DFT results

When the Al(100) surface carrying 3.1 adsorbed hydrogen atoms per nm², with no termination before adsorption (1.27 nm² cell) is calculated with r2SCAN+rVV10 (remark: this method missed its lab check on level shifts), the electron work function is 4.36 eV and the shift in work function (ΔΦ) caused by the surface modification is -0.06 eV.

We ran r2SCAN+rVV10 on pseudomorphic Zn on Mg(0001) (3 monolayers) and found that its electron work function is 4.20 eV, its shortest bond from the contact layer to a substrate Mg atom is 2.82 Å and its magnitude of the Hirshfeld spin moment per top-layer atom is 0.00 μ_B.

When a free-standing 1.84 nm thick (010) film of NiSi [Pnma] (11 atomic layers) is calculated with RPBE on rescaled r2SCAN geometries (remark: this method missed its lab check on elements' work functions), the Φ is 4.65 eV.

We ran rev-vdW-DF2 on an adlayer of Cp on Ir(211) (1.09 nm² cell) (remark: a forced packing, past saturation) and found that its φ (coverage 4.6 nm⁻²) is 4.05 eV, its average net Bader charge on each adsorbate at 4.6 nm^-2 is -0.25 e, its φ (coverage 5.5 nm⁻²) is 4.38 eV and its average net Bader charge on each adsorbate at 5.5 nm^-2 is -0.19 e.

When the Cu(110) surface carrying 5.6 adsorbed hydrogen atoms per nm², with no termination before adsorption (0.72 nm² cell) is calculated with rev-vdW-DF2//r2SCAN+rVV10 (remark: r2SCAN+rVV10 missed its lab check on level shifts), the electron work function is 4.85 eV and the shift in work function (ΔΦ) caused by the surface modification is 0.12 eV.

When TiN(100), starting from the clean surface, with 5.6 N per nm² each exchanged for 2 O (0.71 nm² cell) is calculated with r2SCAN+rVV10 (remark: a rebuilt layer, which a real surface needn't reach), the electron work function is 4.39 eV and the shift in work function (ΔΦ) caused by the surface modification is 1.59 eV.

When an adlayer of chd on Rh(111) (1.57 nm² cell, chd: 1,3-cyclohexadiene) is calculated with rev-vdW-DF2, the φ (coverage 2.5 nm⁻²) is 3.77 eV and the average net Bader charge on each adsorbate at 2.5 nm^-2 is -0.23 e.

We ran rev-vdW-DF2 on NH on Ru(0001) (1.02 nm² cell) and found that its φ (coverage 1.0 nm⁻²) is 4.99 eV, its average net Bader charge on each adsorbate at 1.0 nm^-2 is -0.64 e, its φ (coverage 3.9 nm⁻²) is 4.07 eV, its average net Bader charge on each adsorbate at 3.9 nm^-2 is -0.67 e, its φ (coverage 5.9 nm⁻²) is 3.56 eV and its average net Bader charge on each adsorbate at 5.9 nm^-2 is -0.65 e.

We ran rev-vdW-DF2 on NO adlayer on Si-terminated C54-TiSi₂(111) (1.36 nm² cell) (remark: at best metastable in rev-vdW-DF2; lies above a mixture of thinner and denser layers in rev-vdW-DF2) and found that its φ (coverage 5.9 nm⁻²) is 5.15 eV and its average net Bader charge on each adsorbate at 5.9 nm^-2 is -2.03 e.

We ran r2SCAN+rVV10 on pseudomorphic Ir on clean ZrN(100) (1 monolayer) and found that its electron work function is 4.48 eV, its shortest bond from the contact layer to a substrate N atom is 2.01 Å, its QTAIM (Bader) charge per atom of the first layer is -0.50 e, its magnitude of the Hirshfeld spin moment per top-layer atom is 0.43 μ_B and its d-band center of the top layer relative to the Fermi level is -1.71 eV.

When an adlayer of WCp on Si-terminated tetragonal WSi2(112) (1.24 nm² cell) is calculated with rev-vdW-DF2, the φ (coverage 3.2 nm⁻²) is 3.56 eV, the average net Bader charge on each adsorbate at 3.2 nm^-2 is 0.09 e, the φ (coverage 4.0 nm⁻²) is 3.78 eV and the average net Bader charge on each adsorbate at 4.0 nm^-2 is 0.07 e.

We ran PBEsol on rescaled r2SCAN geometries on a suspended 0.94 nm diameter [111]-oriented nanowire of molybdenum [Im3̄m, No. 229] (12 atoms per repeat) (remark: this method missed its lab check on elements' work functions) and found that its Φ is 4.30 eV.

We ran rev-vdW-DF2 on SiH adlayer on Si-terminated NbSi₂(101̄2) (1.53 nm² cell) and found that its φ (coverage 0.7 nm⁻²) is 4.92 eV, its average net Bader charge on each adsorbate at 0.7 nm^-2 is -0.19 e, its φ (coverage 2.0 nm⁻²) is 4.78 eV, its average net Bader charge on each adsorbate at 2.0 nm^-2 is -0.17 e, its φ (coverage 3.9 nm⁻²) is 4.69 eV and its average net Bader charge on each adsorbate at 3.9 nm^-2 is -0.20 e.

When a suspended 0.44 nm diameter [0001]-oriented nanowire of tantalum(III) nitride [P6̄m2, No. 187] (4 atoms per repeat, as Ta2N2) is calculated with RPBE on rescaled r2SCAN geometries (remark: this method missed its lab check on elements' work functions), the Φ is 4.54 eV.

When pseudomorphic Ir on bare TiN(111), ending in Ti (1 monolayer) is calculated with r2SCAN+rVV10 (remark: the slab's magnetism may be an artefact), the electron work function is 4.47 eV, the shortest bond from the contact layer to a substrate Ti atom is 2.56 Å, the QTAIM (Bader) charge per atom of the first layer is -0.78 e, the magnitude of the Hirshfeld spin moment per top-layer atom is 0.00 μ_B and the d-band center of the top layer relative to the Fermi level is -1.89 eV.

When pseudomorphic Rh on Al(100) (3 monolayers) is calculated with r2SCAN+rVV10, the electron work function is 4.84 eV, the shortest bond from the contact layer to a substrate Al atom is 2.51 Å, the magnitude of the Hirshfeld spin moment per top-layer atom is 1.05 μ_B and the d-band center of the top layer relative to the Fermi level is -1.71 eV.

When an adlayer of atomic Al on Al-terminated γ-TiAl(110) (1.37 nm² cell) is calculated with rev-vdW-DF2, the φ (coverage 0.7 nm⁻²) is 4.38 eV, the average net Bader charge on each adsorbate at 0.7 nm^-2 is -0.16 e, the φ (coverage 8.8 nm⁻²) is 4.71 eV, the average net Bader charge on each adsorbate at 8.8 nm^-2 is -0.04 e, the φ (coverage 11.0 nm⁻²) is 4.32 eV and the average net Bader charge on each adsorbate at 11.0 nm^-2 is 0.04 e.

We ran PBEsol on rescaled r2SCAN geometries on a free-standing 0.43 nm diameter [110] nanowire of ZrN [Fm-3m] (4 atoms per repeat, as Zr2N2) (remark: this method missed its lab check on elements' work functions; counted from a Fermi level inside its gap) and found that its Φ is 3.49 eV.

We ran PBEsol on rescaled r2SCAN geometries on a suspended 0.48 nm diameter [001]-oriented nanowire of titanium monosilicide [Pnma, No. 62] (6 atoms per repeat, as Ti3Si3) (remark: this method missed its lab check on elements' work functions; partly reconstructed from the ideal cut) and found that its Φ is 3.82 eV.

We ran r2SCAN meta-GGA on a freestanding (100) thin film (t = 1.04 nm) of ruthenium monoaluminide [Pm3̄m, No. 221] (7 atomic layers, both faces Al-terminated, with 5.6 Cl atoms/nm² adsorbed in an ordered layer on the top face) (remark: this method missed its lab check on elements' work functions) and found that its work function Φ averaged over both faces is 4.10 eV.

We ran r2SCAN+rVV10 on pseudomorphic vanadium on rhenium (0001) (1 monolayer) and found that its electron work function is 4.59 eV, its shortest bond from the contact layer to a substrate Re atom is 2.43 Å, its QTAIM (Bader) charge per atom of the first layer is 0.39 e, its magnitude of the Hirshfeld spin moment per top-layer atom is 0.31 μ_B and its d-band center of the top layer relative to the Fermi level is 0.50 eV.

When initially bare CoSi2(111), ending in a Si-Co-Si trilayer, after adsorbing 0.9 F per nm² (1.10 nm² cell) is calculated with RPBE//r2SCAN+rVV10, the electron work function is 5.19 eV and the shift in work function (ΔΦ) caused by the surface modification is 0.14 eV.

We ran rev-vdW-DF2 on an adlayer of atomic C on Si-terminated ZrSi2(021) (axes c < a < b) (0.92 nm² cell) (remark: the surface itself rearranges; lies above a mixture of thinner and denser layers in rev-vdW-DF2) and found that its φ (coverage 6.6 nm⁻²) is 4.82 eV and its average net Bader charge on each adsorbate at 6.6 nm^-2 is -2.17 e.

We ran r2SCAN meta-GGA on a suspended 1.97 nm diameter [111]-oriented nanowire of columbium [Im3̄m, No. 229] (48 atoms per repeat) (remark: this method missed its lab check on elements' work functions) and found that its Φ is 4.27 eV.